Relaxed structures from a DFT study of these cases:
- interstitial Cl in AuAl (P21/m)
- Cl on Al's site in AuAl (P21/m)
- off-center Cl on Au's site in AuAl (P21/m)
- the rearranged defect that replaces one Al with Cl in AuAl (P21/m)

They can include metastable forms and reference structures, such as a clean host or a free molecule. Learned potentials proposed many of the starting structures, and made any amorphous part.

A periodic cell (Al120Au120Cl), relaxed in r2SCAN:
241
Lattice="-5.8495 10.2845 -12.6805 5.8495 10.2845 12.6805 12.8921 10.2845 -6.3193" pbc="T T T"
Au 5.758 17.963 -15.885
Au 1.8 16.235 -15.836
Au 8.112 19.719 -15.841
Al 3.426 17.916 -14.791
Al 6.359 16.251 -13.805
Al 6.402 19.627 -13.844
Au 2.457 16.276 -12.799
Au 8.766 16.275 -12.782
Au 8.793 19.68 -12.796
Au 8.763 23.14 -12.78
Au 4.877 17.961 -12.554
Au -1.475 14.559 -12.531
Au 4.842 14.564 -12.528
Al 7.295 21.378 -11.559
Al 0.945 14.576 -11.52
Al 7.25 14.581 -11.511
Al 7.267 17.985 -11.524
Al 3.843 19.678 -10.674
Al -2.416 12.856 -10.62
Al 3.892 12.856 -10.614
Al 3.919 16.283 -10.615
Al 10.208 16.281 -10.6
Al 10.241 19.69 -10.619
Al 10.247 23.14 -10.63
Al 10.241 26.59 -10.619
Au 5.549 21.327 -9.576
Au -0.821 11.143 -9.519
Au 5.49 11.158 -9.499
Au 1.539 12.856 -9.475
Au 7.856 12.856 -9.467
Au -0.821 14.568 -9.519
Au 5.49 14.553 -9.499
Au 1.538 16.311 -9.463
Au 7.847 16.292 -9.458
Au 5.491 18.022 -9.519
Au 7.893 19.673 -9.471
Au 7.864 23.14 -9.508
Al -3.209 7.702 -8.392
Al -3.191 11.133 -8.382
Al 3.12 11.132 -8.371
Al 3.12 14.579 -8.371
Al 9.458 21.429 -8.399
Al 9.458 24.851 -8.399
Al 9.417 11.133 -8.345
Al 9.417 14.578 -8.345
Al 3.169 17.945 -8.338
Al 9.462 17.979 -8.344
Al -0.221 9.415 -7.464
Al 6.109 9.413 -7.46
Al -0.222 12.856 -7.47
Al -0.221 16.296 -7.464
Al 6.109 16.298 -7.46
Al 6.09 23.14 -7.524
Al 6.102 12.856 -7.446
Al 6.111 19.754 -7.436
Au 2.197 12.856 -6.458
Au 8.537 19.756 -6.462
Au 8.523 23.14 -6.49
Au 8.537 26.524 -6.462
Au 2.198 9.43 -6.428
Au 8.524 9.433 -6.409
Au 8.516 12.856 -6.427
Au 2.198 16.281 -6.428
Au 8.524 16.279 -6.409
Au 2.194 19.732 -6.441
Au -1.727 7.698 -6.221
Au 4.611 7.701 -6.192
Au -1.731 11.135 -6.223
Au 4.593 11.126 -6.214
Au 10.926 11.157 -6.213
Au -1.731 14.576 -6.223
Au 4.593 14.586 -6.214
Au 10.926 14.554 -6.213
Au 4.611 18.01 -6.192
Au 10.917 18.014 -6.197
Au 10.946 21.453 -6.236
Au 10.946 24.827 -6.236
Au 10.917 28.266 -6.197
Au 4.589 21.5 -6.138
Al 0.684 7.694 -5.198
Al 7.035 7.66 -5.213
Al 0.68 11.141 -5.206
Al 6.995 11.15 -5.179
Al 13.334 11.16 -5.17
Al 0.68 14.571 -5.206
Al 6.995 14.561 -5.179
Al 13.334 14.551 -5.17
Al 0.684 18.017 -5.198
Al 13.339 18.011 -5.189
Al 7.035 18.051 -5.213
Al 13.363 21.444 -5.205
Al 7.02 21.469 -5.189
Al 7.02 24.812 -5.189
Al 13.363 24.836 -5.205
Al 13.339 28.269 -5.189
Al 3.625 5.975 -4.285
Al 3.676 9.394 -4.284
Al 10.053 9.436 -4.289
Al 3.68 12.856 -4.307
Al 9.994 12.856 -4.282
Al 3.676 16.317 -4.284
Al 10.053 16.275 -4.289
Al 3.625 19.736 -4.285
Al 10.011 19.762 -4.314
Al 9.978 23.14 -4.308
Al 10.011 26.518 -4.314
Au -1.075 7.695 -3.185
Au 5.268 7.655 -3.211
Au 1.302 9.382 -3.16
Au 7.656 9.384 -3.221
Au -1.064 11.129 -3.2
Au 5.253 11.114 -3.178
Au 1.288 12.856 -3.184
Au -1.064 14.582 -3.2
Au 5.253 14.597 -3.178
Au 1.302 16.329 -3.16
Au 7.656 16.327 -3.221
Au 13.961 16.277 -3.161
Au -1.075 18.017 -3.185
Au 11.607 18.033 -3.204
Au 5.268 18.056 -3.211
Au 7.649 19.761 -3.156
Au 11.598 21.455 -3.188
Au 11.598 24.825 -3.188
Au -1.09 4.299 -3.119
Au 1.288 5.999 -3.095
Au 11.587 11.166 -3.149
Au 7.622 12.856 -3.131
Au 13.966 12.856 -3.114
Au 11.587 14.545 -3.149
Au 1.288 19.712 -3.095
Au 13.948 19.732 -3.135
Au 5.269 21.379 -3.145
Au 7.63 23.14 -3.118
Au 13.971 23.14 -3.116
Au 13.948 26.548 -3.135
Al 2.839 11.137 -2.096
Al 9.196 11.13 -2.053
Al 2.839 14.575 -2.096
Al 9.196 14.581 -2.053
Al 9.275 18.08 -2.111
Al 2.894 4.302 -1.998
Al 2.914 7.691 -2.024
Al 2.914 18.02 -2.024
Al 2.894 21.41 -1.998
Al 9.25 21.446 -2.023
Al 9.25 24.834 -2.023
Al 5.817 12.856 -1.254
Al 5.916 9.297 -1.222
Al -0.464 9.423 -1.155
Al -0.406 12.856 -1.155
Al -0.464 16.288 -1.155
Al 5.916 16.414 -1.222
Al 12.251 16.369 -1.163
Al -0.432 2.571 -1.124
Al -0.458 6.013 -1.097
Al 5.886 6.001 -1.107
Al 12.193 12.856 -1.095
Al -0.458 19.699 -1.097
Al 5.886 19.71 -1.107
Al 12.209 19.745 -1.125
Al 5.878 23.14 -1.121
Al 12.203 23.14 -1.102
Au 8.367 9.272 -0.281
Au 8.367 16.44 -0.281
Au 8.364 12.856 -0.158
Au 1.975 2.571 -0.106
Au 1.96 5.995 -0.082
Au 1.931 9.394 -0.13
Au 2.027 12.856 -0.11
Au 1.931 16.318 -0.13
Au 14.642 16.316 -0.115
Au 1.96 19.716 -0.082
Au 8.306 19.72 -0.119
Au 14.616 19.721 -0.102
Au 8.294 23.14 -0.101
Au 14.598 23.14 -0.067
Au 4.322 10.939 -0.035
Au 4.322 14.772 -0.035
Au 10.716 11.019 0.059
Au 10.716 14.692 0.059
Au 10.726 18.035 0.126
Au 4.374 21.437 0.15
Au 4.366 7.708 0.157
Au 4.366 18.003 0.157
Au 10.691 21.431 0.153
Al 13.145 14.618 1.121
Al 6.792 7.658 1.163
Al 6.842 10.617 1.151
Al 6.842 15.094 1.151
Al 13.117 18.011 1.156
Al 6.792 18.053 1.163
Al 6.795 21.419 1.16
Al 13.099 21.415 1.17
Au 5.907 12.856 1.284
Al 10.132 12.856 1.807
Al 9.692 16.318 2.006
Al 3.448 6 2.057
Al 3.406 9.451 2.052
Al 3.431 12.856 2.086
Al 3.406 16.26 2.052
Al 3.448 19.711 2.057
Al 9.769 19.713 2.066
Al 16.057 19.715 2.081
Al 16.08 23.14 2.114
Au 11.399 14.669 3.104
Au 5.003 7.717 3.173
Au 13.743 16.323 3.21
Au 5.003 17.994 3.173
Au 11.341 17.974 3.161
Au 7.388 19.684 3.218
Au 13.697 19.704 3.223
Au 7.398 9.386 3.295
Au 5.01 11.08 3.289
Au 5.01 14.632 3.289
Au 7.398 16.325 3.295
Cl 8.329 12.856 3.409
Al 2.658 4.294 4.299
Al 2.641 7.725 4.288
Al 2.648 11.14 4.323
Al 2.648 14.571 4.323
Al 15.311 18.016 4.336
Al 9.019 18.051 4.342
Al 9.177 10.898 4.363
Al 9.177 14.814 4.363
Al 11.96 16.242 5.244
Al 5.616 9.464 5.26
Al 5.649 12.856 5.258
Al 5.616 16.247 5.26
Au 8.043 16.264 6.24
Au 4.123 7.729 6.459
Au 4.085 11.162 6.525
Au 7.95 12.856 6.501
Au 4.085 14.549 6.525
Au 10.438 14.496 6.543
Al 6.481 11.085 7.546
Al 6.481 14.626 7.546
Al 9.567 12.856 8.523
Au 11.118 14.617 9.536
Au 4.76 11.127 9.561
Au 7.157 12.856 9.569

A periodic cell (Al119Au120Cl), relaxed in r2SCAN:
240
Lattice="-5.8495 10.2845 -12.6805 5.8495 10.2845 12.6805 12.8921 10.2845 -6.3193" pbc="T T T"
Au 1.757 16.269 -15.783
Au 5.714 17.997 -15.802
Au 8.133 19.712 -15.785
Al 3.337 17.994 -14.684
Al 6.339 16.284 -13.767
Al 6.348 19.712 -13.8
Au 2.436 16.279 -12.756
Au 8.77 19.712 -12.798
Au 8.754 16.28 -12.732
Au 8.754 23.144 -12.732
Au -1.487 14.552 -12.552
Au 4.84 14.555 -12.535
Au 4.827 18.009 -12.534
Al 0.928 14.534 -11.546
Al 7.261 14.519 -11.522
Al 7.242 18.017 -11.522
Al 7.242 21.407 -11.522
Al -2.454 12.788 -10.66
Al 10.138 26.505 -10.685
Al 3.916 12.821 -10.632
Al 3.923 16.282 -10.619
Al 10.272 16.269 -10.59
Al 3.905 19.712 -10.613
Al 10.219 19.712 -10.637
Al 10.272 23.155 -10.59
Au -0.834 14.523 -9.55
Au -0.833 11.125 -9.504
Au 5.507 11.111 -9.519
Au 1.549 12.826 -9.498
Au 5.498 14.555 -9.528
Au 1.539 16.262 -9.506
Au 7.871 16.287 -9.504
Au 5.493 18.001 -9.499
Au 7.863 19.712 -9.48
Au 5.493 21.423 -9.499
Au 7.871 23.136 -9.504
Au 7.855 12.826 -9.448
Al -3.188 7.706 -8.357
Al -3.188 11.149 -8.357
Al 3.146 11.134 -8.363
Al 3.133 14.541 -8.395
Al 9.448 14.566 -8.375
Al 3.115 17.99 -8.38
Al 9.454 17.997 -8.375
Al 9.454 21.427 -8.375
Al 9.448 24.858 -8.375
Al 9.508 11.158 -8.329
Al 6.132 9.427 -7.469
Al -0.191 12.843 -7.482
Al 6.078 12.854 -7.461
Al -0.22 16.246 -7.5
Al 6.127 16.257 -7.486
Al 6.127 19.712 -7.459
Al 6.127 23.167 -7.486
Al -0.231 9.427 -7.448
Au 8.466 12.921 -6.453
Au 2.206 16.248 -6.493
Au 8.536 16.266 -6.46
Au 2.223 19.712 -6.454
Au 8.536 23.157 -6.46
Au 2.198 9.427 -6.446
Au 8.508 9.427 -6.4
Au 2.208 12.852 -6.439
Au 8.543 19.712 -6.45
Au -1.722 7.683 -6.195
Au 4.606 7.725 -6.196
Au 4.606 11.129 -6.196
Au -1.722 11.172 -6.195
Au -1.724 14.536 -6.235
Au 10.943 14.55 -6.218
Au 4.588 14.578 -6.215
Au 4.616 17.976 -6.246
Au 10.931 17.987 -6.222
Au 4.616 21.448 -6.246
Au 10.931 21.437 -6.222
Au 10.943 24.874 -6.218
Au 10.826 11.336 -6.01
Au 10.826 28.088 -6.01
Al 0.721 17.961 -5.276
Al 0.693 7.716 -5.19
Al 7.026 7.681 -5.175
Al 0.693 11.139 -5.19
Al 7.026 11.174 -5.175
Al 13.352 14.543 -5.181
Al 0.69 14.573 -5.192
Al 6.987 14.598 -5.177
Al 7.04 17.981 -5.212
Al 13.343 17.967 -5.202
Al 7.04 21.443 -5.212
Al 13.343 21.456 -5.202
Al 6.987 24.825 -5.177
Al 13.352 24.881 -5.181
Al 13.291 11.255 -5.106
Al 13.291 28.169 -5.106
Al 3.683 5.991 -4.276
Al 3.662 9.427 -4.278
Al 9.987 9.427 -4.261
Al 3.683 12.864 -4.276
Al 3.67 16.278 -4.308
Al 9.998 16.271 -4.297
Al 3.768 19.712 -4.33
Al 10.013 19.712 -4.295
Al 9.998 23.153 -4.297
Al 9.935 12.926 -4.221
Al 9.935 26.498 -4.221
Au -1.029 17.781 -3.395
Au 1.419 19.712 -3.297
Au -1.068 4.23 -3.176
Au 1.295 5.995 -3.157
Au -1.067 7.745 -3.178
Au 5.254 7.723 -3.17
Au -1.067 11.11 -3.178
Au 5.254 11.132 -3.17
Au 1.295 12.859 -3.157
Au -1.068 14.625 -3.176
Au 5.259 14.589 -3.161
Au 11.587 14.581 -3.161
Au 5.292 17.965 -3.218
Au 11.59 17.988 -3.189
Au 7.64 19.712 -3.158
Au 13.952 19.712 -3.17
Au 11.59 21.436 -3.189
Au 5.292 21.459 -3.218
Au 11.587 24.843 -3.161
Au 1.309 9.427 -3.133
Au 7.619 9.427 -3.127
Au 11.563 11.142 -3.121
Au 7.606 12.87 -3.103
Au 13.946 12.866 -3.07
Au 1.358 16.292 -3.144
Au 7.643 16.277 -3.129
Au 13.964 16.28 -3.142
Au 7.643 23.146 -3.129
Au 13.964 23.144 -3.142
Au 13.946 26.557 -3.07
Al 2.897 4.285 -2.04
Al 2.88 7.701 -2.029
Al 9.187 11.145 -2.004
Al 2.88 11.154 -2.029
Al 2.897 14.57 -2.04
Al 9.214 14.585 -1.995
Al 2.942 18.041 -2.048
Al 9.23 18.004 -2.046
Al 2.942 21.383 -2.048
Al 9.23 21.42 -2.046
Al 9.214 24.839 -1.995
Al -0.452 5.973 -1.153
Al -0.452 12.882 -1.153
Al 5.845 19.712 -1.164
Al -0.454 2.488 -1.143
Al 5.869 5.983 -1.114
Al -0.442 9.427 -1.119
Al 5.858 9.427 -1.114
Al 5.869 12.872 -1.114
Al 12.189 12.856 -1.086
Al 5.851 16.341 -1.11
Al 12.186 16.295 -1.132
Al -0.454 16.366 -1.143
Al 12.238 19.712 -1.134
Al 5.851 23.082 -1.11
Al 12.186 23.129 -1.132
Au 14.614 16.286 -0.172
Au 14.614 23.138 -0.172
Au 1.965 2.518 -0.144
Au 1.966 5.96 -0.112
Au 1.964 9.427 -0.097
Au 8.272 9.427 -0.084
Au 1.966 12.894 -0.112
Au 8.286 12.86 -0.075
Au 1.965 16.337 -0.144
Au 8.29 16.319 -0.105
Cl 0.923 19.712 -0.107
Au 8.274 19.712 -0.132
Au 14.63 19.712 -0.055
Au 8.29 23.104 -0.105
Au 4.353 7.691 0.118
Au 10.676 11.131 0.146
Au 4.353 11.163 0.118
Au 4.362 14.587 0.129
Au 10.689 14.584 0.146
Au 10.698 18.024 0.121
Au 4.306 18.087 0.149
Au 4.306 21.337 0.149
Au 10.698 21.399 0.121
Al 6.777 14.605 1.135
Al 6.752 18.032 1.143
Al 6.752 21.392 1.143
Al 6.76 7.709 1.151
Al 6.76 11.146 1.151
Al 13.111 14.62 1.159
Al 13.115 17.985 1.152
Al 13.115 21.439 1.152
Al 3.444 5.985 2.05
Al 3.448 9.427 2.036
Al 3.444 12.87 2.05
Al 9.766 16.318 2.049
Al 3.396 16.352 2.02
Al 3.386 19.712 2.021
Al 9.738 19.712 2.047
Al 15.988 23.204 1.996
Al 9.772 12.858 2.062
Al 16.193 19.712 2.094
Au 5.015 14.617 3.13
Au 5.021 7.706 3.155
Au 7.382 9.427 3.196
Au 5.021 11.149 3.155
Au 7.389 12.877 3.174
Au 11.347 14.584 3.153
Au 7.399 16.314 3.182
Au 13.705 16.313 3.233
Au 5.016 18.015 3.176
Au 11.356 18.029 3.161
Au 7.394 19.712 3.217
Au 13.775 19.712 3.199
Al 2.671 4.27 4.284
Al 2.643 7.739 4.281
Al 2.643 11.116 4.281
Al 8.965 11.149 4.3
Al 2.671 14.585 4.284
Al 8.983 14.598 4.285
Al 8.996 18.006 4.317
Al 15.358 17.981 4.352
Au 17.289 19.712 4.813
Al 5.645 9.427 5.195
Al 5.629 12.893 5.181
Al 5.658 16.297 5.199
Al 11.927 16.285 5.22
Au 8.056 12.891 6.188
Au 14.315 16.218 6.228
Au 8.057 16.287 6.241
Au 4.125 7.714 6.411
Au 4.125 11.141 6.411
Au 4.125 14.603 6.445
Au 10.438 14.562 6.465
Al 6.57 11.178 7.405
Al 6.539 14.566 7.488
Al 9.519 12.861 8.372
Au 4.82 11.358 9.286
Au 7.208 12.847 9.537
Au 11.109 14.55 9.52

A periodic cell (Al119Au120Cl), relaxed in r2SCAN:
240
Lattice="-5.8495 10.2845 -12.6805 5.8495 10.2845 12.6805 12.8921 10.2845 -6.3193" pbc="T T T"
Au 1.758 16.262 -15.8
Au 5.717 17.998 -15.836
Au 8.114 19.712 -15.77
Al 3.34 17.987 -14.708
Al 6.365 16.283 -13.803
Al 6.346 19.712 -13.807
Au 2.431 16.288 -12.754
Au 8.769 19.712 -12.769
Au 8.761 16.283 -12.74
Au 8.761 23.141 -12.74
Au -1.491 14.556 -12.552
Au 4.831 17.994 -12.564
Au 4.848 14.578 -12.542
Al 0.93 14.542 -11.536
Al 7.266 14.529 -11.527
Al 7.234 18.014 -11.53
Al 7.234 21.41 -11.53
Al 3.919 12.833 -10.632
Al -2.434 12.862 -10.619
Al 3.937 16.298 -10.62
Al 10.27 16.265 -10.605
Al 3.882 19.712 -10.638
Al 10.245 19.712 -10.613
Al 10.27 23.159 -10.605
Al 10.177 26.56 -10.642
Al -2.306 9.427 -10.447
Au 5.501 11.118 -9.513
Au -0.804 11.211 -9.472
Au 1.563 12.855 -9.47
Au -0.829 14.559 -9.518
Au 5.512 14.554 -9.543
Au 1.546 16.269 -9.525
Au 7.875 16.296 -9.521
Au 5.493 18.028 -9.507
Au 7.878 19.712 -9.476
Au 5.493 21.396 -9.507
Au 7.875 23.128 -9.521
Au 7.862 12.808 -9.44
Al 3.142 11.136 -8.355
Al 3.157 14.562 -8.4
Al 9.437 14.561 -8.385
Al 3.103 18.002 -8.388
Al 9.463 17.996 -8.372
Al 9.463 21.428 -8.372
Al 9.437 24.863 -8.385
Al -3.209 7.682 -8.345
Al -3.209 11.173 -8.345
Al -0.219 9.427 -7.451
Al 6.118 9.427 -7.464
Al 6.065 12.852 -7.456
Al 6.154 16.228 -7.516
Al -0.216 16.277 -7.502
Al 6.154 23.196 -7.516
Al -0.201 12.874 -7.441
Al 6.115 19.712 -7.449
Au 2.197 16.243 -6.509
Au 8.549 16.269 -6.472
Au 8.549 23.155 -6.472
Au 2.192 9.427 -6.425
Au 8.514 9.427 -6.446
Au 2.211 12.865 -6.448
Au 8.449 12.912 -6.443
Au 2.176 19.712 -6.359
Au 8.527 19.712 -6.439
Au 4.618 17.912 -6.293
Au 4.618 21.512 -6.293
Au -1.723 7.707 -6.201
Au 4.591 7.733 -6.19
Au -1.723 11.148 -6.201
Au 4.591 11.122 -6.19
Au 10.931 14.516 -6.235
Au -1.734 14.58 -6.225
Au 4.594 14.594 -6.208
Au 10.925 18.009 -6.21
Au 10.925 21.415 -6.21
Au 10.931 24.908 -6.235
Au 10.771 11.283 -6.058
Au 10.771 28.141 -6.058
Al 0.697 7.694 -5.186
Al 7.012 7.708 -5.183
Al 7.012 11.147 -5.183
Al 13.228 11.082 -5.228
Al 0.697 11.161 -5.186
Al 13.321 14.547 -5.2
Al 0.68 14.574 -5.2
Al 6.99 14.606 -5.177
Al 0.683 17.936 -5.237
Al 7.043 17.966 -5.218
Al 13.337 17.995 -5.192
Al 13.337 21.429 -5.192
Al 7.043 21.458 -5.218
Al 6.99 24.818 -5.177
Al 13.321 24.877 -5.2
Al 13.228 28.342 -5.228
Al 3.967 19.712 -4.489
Al 3.669 5.982 -4.282
Al 3.667 9.427 -4.263
Al 9.96 9.427 -4.275
Al 3.669 12.873 -4.282
Al 3.649 16.281 -4.32
Al 9.996 16.262 -4.306
Al 10.009 19.712 -4.277
Al 9.996 23.162 -4.306
Al 9.953 12.916 -4.237
Al 9.953 26.508 -4.237
Au -1.061 17.918 -3.268
Au -1.078 4.239 -3.17
Au -1.058 7.712 -3.182
Au 5.249 7.704 -3.17
Au -1.058 11.143 -3.182
Au 11.566 11.142 -3.156
Au 5.249 11.151 -3.17
Au 13.94 12.839 -3.155
Au -1.078 14.615 -3.17
Au 5.241 14.589 -3.157
Au 11.589 14.583 -3.164
Au 1.315 16.313 -3.177
Au 5.304 17.951 -3.213
Au 11.584 17.975 -3.184
Au 7.637 19.712 -3.15
Au 11.584 21.448 -3.184
Au 5.304 21.473 -3.213
Au 11.589 24.841 -3.164
Au 13.94 26.585 -3.155
Au 1.287 5.961 -3.139
Au 1.303 9.427 -3.148
Au 7.608 9.427 -3.129
Au 1.287 12.893 -3.139
Au 7.607 12.877 -3.119
Au 7.645 16.266 -3.132
Au 13.959 16.277 -3.142
Au 13.944 19.712 -3.149
Au 13.959 23.147 -3.142
Au 7.645 23.158 -3.132
Cl 2.098 19.712 -2.783
Al 2.869 4.28 -2.017
Al 2.87 7.692 -2.039
Al 2.87 11.163 -2.039
Al 9.189 11.152 -2.027
Al 2.869 14.575 -2.017
Al 9.222 14.574 -2.001
Al 3.081 17.748 -1.968
Al 9.228 17.996 -2.043
Al 9.228 21.428 -2.043
Al 3.081 21.676 -1.968
Al 9.222 24.85 -2.001
Al -0.457 2.439 -1.168
Al -0.457 16.416 -1.168
Al -0.469 5.978 -1.129
Al 5.868 5.989 -1.114
Al -0.448 9.427 -1.142
Al 5.855 9.427 -1.125
Al -0.469 12.877 -1.129
Al 5.868 12.866 -1.114
Al 12.215 12.856 -1.122
Al 5.896 16.304 -1.096
Al 12.189 16.293 -1.122
Al 5.865 19.712 -1.137
Al 12.224 19.712 -1.133
Al 5.896 23.12 -1.096
Al 12.189 23.131 -1.122
Au 1.931 2.512 -0.082
Au 1.956 5.986 -0.102
Au 1.959 9.427 -0.119
Au 8.279 9.427 -0.118
Au 1.956 12.869 -0.102
Au 8.281 12.851 -0.073
Au 1.931 16.343 -0.082
Au 8.31 16.301 -0.105
Au 14.61 16.29 -0.137
Au 8.289 19.712 -0.125
Au 14.628 19.712 -0.071
Au 8.31 23.123 -0.105
Au 14.61 23.133 -0.137
Au 4.35 7.705 0.113
Au 10.681 11.145 0.116
Au 4.35 11.15 0.113
Au 4.358 14.584 0.128
Au 10.698 14.562 0.139
Au 10.699 18.024 0.129
Au 10.699 21.399 0.129
Au 4.395 18.014 0.204
Au 4.395 21.41 0.204
Au 2.046 19.712 0.256
Al 6.762 7.737 1.15
Al 6.762 11.118 1.15
Al 6.779 14.597 1.144
Al 13.115 14.61 1.154
Al 6.809 18.014 1.177
Al 13.113 17.998 1.157
Al 6.809 21.41 1.177
Al 13.113 21.426 1.157
Al 3.434 5.987 2.049
Al 3.427 9.427 2.035
Al 3.434 12.868 2.049
Al 9.768 16.306 2.048
Al 16.026 23.148 2.038
Al 9.787 12.842 2.06
Al 3.416 16.277 2.062
Al 9.735 19.712 2.06
Al 16.168 19.712 2.082
Au 5.012 7.709 3.144
Au 5.012 11.146 3.144
Au 11.361 14.586 3.138
Au 7.37 9.427 3.242
Au 7.396 12.87 3.155
Au 5.02 14.581 3.162
Au 7.412 16.284 3.21
Au 13.711 16.331 3.241
Au 5.045 17.928 3.209
Au 11.35 18.021 3.167
Au 7.384 19.712 3.236
Au 13.766 19.712 3.21
Al 2.635 4.262 4.296
Al 2.641 7.726 4.282
Al 2.641 11.129 4.282
Al 8.953 11.137 4.293
Al 2.635 14.593 4.296
Al 9.007 14.577 4.28
Al 8.991 18.004 4.325
Al 15.382 18.015 4.34
Al 15.382 21.409 4.34
Al 5.627 9.427 5.224
Al 5.634 12.862 5.178
Al 5.648 16.266 5.239
Al 11.915 16.287 5.224
Au 18.219 19.712 5.275
Au 8.047 12.897 6.171
Au 14.299 16.227 6.237
Au 8.06 16.274 6.232
Au 4.114 7.703 6.429
Au 4.114 11.152 6.429
Au 10.444 14.545 6.473
Au 4.116 14.56 6.456
Al 6.533 11.204 7.443
Al 6.53 14.565 7.481
Al 9.498 12.858 8.361
Au 4.788 11.222 9.413
Au 7.164 12.826 9.504
Au 11.091 14.55 9.523
